DFT results

| compound | space group | system | functional | volume [Å³ per atom] |
|---|---|---|---|---|
| Ta3RhCo4Ir4 | P2/m | - | GGA-PBEsol | 13.3 |
| NbMoS4 | R3m | P = 4.5 GPa | rev-vdW-DF2 | 17.0 |